First-principles data

Task: estimate the optB88-vdW//rev-vdW-DF2 result for the reaction SiH2Cl* → SiHCl* + H* on Mo(110) (remark: not checked against measurements).
Answer: ΔE of reaction with adsorbates at infinite separation -0.42 eV

Q: What does r²SCAN+rVV10 give for the reaction HfI4 → HfI3* + I* at a full inhibitor layer of acetylacetone (enol) (bound by Hacac → C5H7O2* + ½ H2; 2.5 per nm²), less one molecule per cell, on bare Ru(0001) (1.57 nm² cell) (remark: not checked against measurements; the inhibitors move aside, over an unknown barrier)?
A: The energy of the adsorbed products relative to the separated reactants is -3.96 eV.

Q: What does HSE06-D3(BJ)//r²SCAN+rVV10 give for the reaction [C4H9S]* + Hf(NMe2)4 → NMe2* + [C4H9S]Hf(NMe2)3 (Hf(NMe2)4 = tetrakis(dimethylamido)hafnium) at a full inhibitor layer of butanethiol (bound by BuSH → C4H9S* + H*; 0.7 per nm²) on dried amorphous SiO2 surface exposing strained Si sites (free OH density 1.4 nm⁻²) (in-plane cell area 1.45 nm²) (remark: not checked against measurements; one patch of a glass that a learned potential made; the slab has a lower form)?
A: The energy of the adsorbed products relative to the separated reactants is -1.12 eV.